Task: estimate the DFT (PBEsol) result for Mg2ZnCdTe4 (I-4).
Answer: lowest q = 0 optical phonon frequency ν_opt (minus sign if imaginary) 44.58 1/cm, ε_∞ (isotropic average) 7.012, zero-frequency electronic refractive index (directional average) 2.648 and optical birefringence (extraordinary minus ordinary) 0.014

Task: estimate the PET-OMAD-S (machine-learned potential) result for tetragonal scandium tantalum oxide (ScTaO4) (#119) (-0.75% [001] uniaxial strain).
Answer: lowest q = 0 optical phonon frequency ν_opt (minus sign if imaginary) 106.5 1/cm, directionally averaged lattice thermal conductivity κ_L at 300 K 12.59 W/(m K), 300 K lattice thermal conductivity (LTC) transverse to the c axis 16.70 W/(m K), c-axis lattice thermal conductivity at 300 K 4.373 W/(m K) and isotropic average of the lattice thermal conductivity tensor at 300 K in the absence of isotopic disorder 12.59 W/(m K)